{"compound": "amorphous SiO2 with 4.1 OH per nm²", "system": "reaction O-H* + WF6 → O-WF5* + HF, 1.45 nm² cell, gas at 10 Pa", "method": "transition-state theory on r2SCAN+rVV10", "remark": "this method missed its lab check on sticking probabilities; one patch of a glass that a learned potential made; the slab has a lower form", "Arrhenius activation energy of the reaction from the adsorbed state (250 °C) [eV]": 0.43, "log10 of the prefactor of the reaction from the adsorbed state in s⁻¹ (250 °C)": 10.6, "log10 of the rate constant of the reaction from the adsorbed state in s⁻¹ (250 °C)": 6.4, "log10 of the reverse rate constant in s⁻¹ (250 °C)": 12.0, "log10 of the reaction probability per collision (250 °C)": -4.8}
{"compound": "amorphous Al2O3 with 7.2 OH per 100 Å² of surface", "system": "reaction O-H* + AlMe2(OiPr) → O-AlMe(OiPr)* + CH4 (AlMe2(OiPr) = isopropoxodimethylaluminium) at a full inhibitor layer of aniline (bound by aniline + OH* → C6H6N* + H2O; 4.5 per nm²), less one molecule per cell,, A = 1.11 nm², P = 10 Pa", "method": "transition-state theory on ωB97M-V//r2SCAN+rVV10", "remark": "not checked against measurements; an unconfirmed saddle; one patch of a glass that a learned potential made; other bonds change too; the slab has a lower form; with estimated vibrations", "Arrhenius activation energy of the reaction from the adsorbed state (250 °C) [eV]": 0.58, "log10 of the rate constant of the reaction from the adsorbed state in s⁻¹ (250 °C)": 6.9, "log10 of the reverse rate constant in s⁻¹ (250 °C)": 1.4, "log10 of the reaction probability per collision (250 °C)": -5.4}
{"compound": "a-Si3N4 with 4.3 NH2/nm² and 4.3 NH/nm²", "system": "reaction N-H* + Ru(EtCp)(NC4H4) → N-Ru(EtCp)* + pyrrole (Ru(EtCp)(NC4H4) = (ethylcyclopentadienyl)(pyrrolyl)ruthenium) at a full inhibitor layer of acetylacetone (enol) (bound by Hacac + NH2* → C5H7O2* + NH3; 3.4 per nm²), less one molecule per cell,, A = 1.16 nm², P = 10 Pa", "method": "transition-state theory on rev-vdW-DF2//r2SCAN+rVV10", "remark": "not checked against measurements; its edge-sharing tetrahedra may be unusually reactive; one patch of a glass that a learned potential made; the slab has a lower form; with estimated vibrations", "Arrhenius activation energy of the reaction from the adsorbed state (250 °C) [eV]": 2.34, "log10 of the rate constant of the reaction from the adsorbed state in s⁻¹ (250 °C)": -10.3, "log10 of the reverse rate constant in s⁻¹ (250 °C)": 9.9, "log10 of the reaction probability per collision (250 °C)": -22.4}
{"compound": "bare Ru(0001)", "system": "reaction RuCp2 → C10H9Ru* + H* (by C-H scission; RuCp2 = bis(cyclopentadienyl)ruthenium) at a full inhibitor layer of butanethiol (bound by BuSH → C4H9S* + ½ H2; 5.7 per nm²), less one molecule per cell,, 1.57 nm² cell, gas at 10 Pa", "method": "transition-state theory on optB88-vdW//r2SCAN+rVV10", "remark": "not checked against measurements; an unconfirmed saddle; with estimated vibrations", "Arrhenius activation energy of the reaction from the adsorbed state (250 °C) [eV]": 1.15, "log10 of the rate constant of the reaction from the adsorbed state in s⁻¹ (250 °C)": 1.0, "log10 of the reverse rate constant in s⁻¹ (250 °C)": 9.8, "log10 of the reaction probability per collision (250 °C)": -9.9}
{"compound": "bare Mo(110) surface", "system": "reaction [C8H17S]* + Mo(CO)6 → [C8H17S]Mo(CO)5* + CO at a full inhibitor layer of 1-octanethiol (bound by OctSH → C8H17S* + ½ H2; 5.9 per nm²), less one molecule per cell,, A = 1.54 nm², P = 10 Pa", "method": "transition-state theory on rev-vdW-DF2//r2SCAN+rVV10", "remark": "not checked against measurements; a structure isn't fully relaxed; from a constrained structure, not a true saddle; the reference layer relaxed to a lower form; with estimated vibrations", "Arrhenius activation energy of the reaction from the adsorbed state (250 °C) [eV]": 3.02, "log10 of the rate constant of the reaction from the adsorbed state in s⁻¹ (250 °C)": -20.2, "log10 of the reaction probability per collision (250 °C)": -35.3}
{"compound": "amorphous WO3 with 4.1 OH per nm² (a model of tungsten's native oxide)", "system": "reaction [C4H12NSi]H* + Hf(NMe2)4 → [C4H12NSi]Hf(NMe2)3* + HNMe2 (Hf(NMe2)4 = tetrakis(dimethylamido)hafnium) at a full inhibitor layer of bis(dimethylamino)dimethylsilane (bound by SiMe2(NMe2)2 + 2 H* → SiC4H13N* + C2H7N; 2.0 per nm²), less one molecule per cell,, 1.46 nm² cell, gas at 10 Pa", "method": "transition-state theory on optB88-vdW//r2SCAN+rVV10", "remark": "not checked against measurements; one patch of a glass that a learned potential made; with estimated vibrations", "Arrhenius activation energy of the reaction from the adsorbed state (250 °C) [eV]": 0.94, "log10 of the rate constant of the reaction from the adsorbed state in s⁻¹ (250 °C)": 2.2, "log10 of the reverse rate constant in s⁻¹ (250 °C)": 5.5, "Arrhenius activation energy of desorption of the gaseous product (250 °C) [eV]": 0.64, "log10 of the rate constant of desorption of the gaseous product in s⁻¹ (250 °C)": 9.3, "log10 of the reaction probability per collision (250 °C)": -6.4}
{"compound": "clean TiN(100)", "system": "reaction SiMe3Cl → SiC3H9* + Cl* (SiMe3Cl = chlorotrimethylsilane), A = 1.16 nm², P = 10 Pa", "method": "transition-state theory on r2SCAN+rVV10", "remark": "this method missed its lab check on sticking probabilities; its electronic state is in doubt; with estimated vibrations", "Arrhenius activation energy of the reaction from the adsorbed state (250 °C) [eV]": 1.02, "log10 of the prefactor of the reaction from the adsorbed state in s⁻¹ (250 °C)": 11.7, "log10 of the rate constant of the reaction from the adsorbed state in s⁻¹ (250 °C)": 1.8, "log10 of the reverse rate constant in s⁻¹ (250 °C)": -5.2, "log10 of the reaction probability per collision (250 °C)": -8.5}
{"compound": "bare W(110) surface", "system": "reaction SiH2(NEt2)2 → SiH(NEt2)2* + H* (SiH2(NEt2)2 = bis(diethylamino)silane) at a full inhibitor layer of aniline (bound by aniline → C6H6N* + ½ H2; 2.0 per nm²), less one molecule per cell,, A = 1.48 nm², P = 10 Pa", "method": "transition-state theory on r2SCAN+rVV10", "remark": "not checked against measurements; with estimated vibrations", "Arrhenius activation energy of the reaction from the adsorbed state (250 °C) [eV]": 0.20, "log10 of the prefactor of the reaction from the adsorbed state in s⁻¹ (250 °C)": 13.1, "log10 of the rate constant of the reaction from the adsorbed state in s⁻¹ (250 °C)": 11.1, "log10 of the reverse rate constant in s⁻¹ (250 °C)": 11.7, "log10 of the reaction probability per collision (250 °C)": 0.0}
{"compound": "hydroxylated m-ZrO2(-111) with 4.5 bridging OH/nm²", "system": "reaction HfI4 → HfI3* + I*, A = 1.33 nm², P = 10 Pa", "method": "transition-state theory on rev-vdW-DF2//r2SCAN+rVV10", "remark": "this method missed its lab check on sticking probabilities; includes a rearrangement of the surface", "Arrhenius activation energy of the reaction from the adsorbed state (250 °C) [eV]": 0.42, "log10 of the rate constant of the reaction from the adsorbed state in s⁻¹ (250 °C)": 8.3, "log10 of the forward rate per site in s⁻¹, ignoring the reverse reaction (250 °C)": 3.9}
{"compound": "amorphous Ta2O5 with 4.7 OH per 100 Å² of surface", "system": "reaction O-H* + Ru(EtCp)2 → O-Ru(EtCp)* + EtCpH (Ru(EtCp)2 = bis(ethylcyclopentadienyl)ruthenium) at a full inhibitor layer of trimethoxy(propyl)silane (bound by Si(nPr)(OMe)3 + H* → SiC5H13O2* + CH4O; 1.6 per nm²), A = 1.27 nm², P = 10 Pa", "method": "transition-state theory on rev-vdW-DF2//r2SCAN+rVV10", "remark": "not checked against measurements; an unconfirmed saddle; one patch of a glass that a learned potential made; the slab has a lower form; with estimated vibrations", "Arrhenius activation energy of the reaction from the adsorbed state (250 °C) [eV]": 1.83, "log10 of the rate constant of the reaction from the adsorbed state in s⁻¹ (250 °C)": -4.8, "log10 of the reaction probability per collision (250 °C)": -16.3}
{"compound": "amorphous TiO2 with 4.1 OH per 100 Å² of surface", "system": "reaction [C2H5O]* + Ru(tmm)(CO)3 → [C2H5O]Ru(tmm)(CO)2* + CO (Ru(tmm)(CO)3 = tricarbonyl(trimethylenemethane)ruthenium) at a full inhibitor layer of ethanol (bound by EtOH + OH* → C2H5O* + H2O; 4.1 per nm²), less one molecule per cell,, A = 1.46 nm², P = 10 Pa", "method": "transition-state theory on rev-vdW-DF2//r2SCAN+rVV10", "remark": "not checked against measurements; an unconfirmed saddle; one patch of a glass that a learned potential made; with estimated vibrations", "Arrhenius activation energy of the reaction from the adsorbed state (250 °C) [eV]": 1.62, "log10 of the rate constant of the reaction from the adsorbed state in s⁻¹ (250 °C)": -3.1, "log10 of the reverse rate constant in s⁻¹ (250 °C)": 6.7, "log10 of the reaction probability per collision (250 °C)": -16.7}
{"compound": "bare C54-TiSi2(001)", "system": "reaction Hf(NMe2)4 → C8H23HfN4* + H* (by C-H scission; Hf(NMe2)4 = tetrakis(dimethylamido)hafnium) at a full inhibitor layer of pyridine (bound by pyridine → C5H4N* + H*; 3.8 per nm²), less one molecule per cell,, 1.57 nm² cell, gas at 10 Pa", "method": "transition-state theory on rev-vdW-DF2//r2SCAN+rVV10", "remark": "not checked against measurements; from a constrained structure, not a true saddle; its electronic state is in doubt; the slab has a lower form; with estimated vibrations", "Arrhenius activation energy of the reaction from the adsorbed state (250 °C) [eV]": 1.78, "log10 of the rate constant of the reaction from the adsorbed state in s⁻¹ (250 °C)": -9.0, "log10 of the reverse rate constant in s⁻¹ (250 °C)": 2.1, "log10 of the reaction probability per collision (250 °C)": -21.2}
{"compound": "bare Cu(111) surface", "system": "reaction HfCl4 → HfCl3* + Cl* at a full inhibitor layer of 2,2,6,6-tetramethyl-3,5-heptanedione (enol) (bound by Hthd → C11H19O2* + ½ H2; 1.3 per nm²), less one molecule per cell,, A = 1.48 nm², P = 10 Pa", "method": "transition-state theory on r2SCAN+rVV10", "remark": "not checked against measurements; with estimated vibrations", "Arrhenius activation energy of the reaction from the adsorbed state (250 °C) [eV]": 0.17, "log10 of the prefactor of the reaction from the adsorbed state in s⁻¹ (250 °C)": 13.1, "log10 of the rate constant of the reaction from the adsorbed state in s⁻¹ (250 °C)": 11.4, "log10 of the reverse rate constant in s⁻¹ (250 °C)": 11.2, "log10 of the forward rate per site in s⁻¹, ignoring the reverse reaction (250 °C)": 4.1}
{"compound": "pristine amorphous HfO2", "system": "reaction [C6H7N]* + MoCl5 → [C6H7N]·MoCl5 at a full inhibitor layer of aniline (bound by aniline → C6H6N* + H*; 1.7 per nm²), A = 1.19 nm², P = 10 Pa", "method": "transition-state theory on rev-vdW-DF2//r2SCAN+rVV10", "remark": "not checked against measurements; one patch of a glass that a learned potential made; with estimated vibrations", "Arrhenius activation energy of the reaction from the adsorbed state (400 °C) [eV]": 1.67, "log10 of the rate constant of the reaction from the adsorbed state in s⁻¹ (400 °C)": 0.7, "log10 of the reaction probability per collision (400 °C)": -5.1}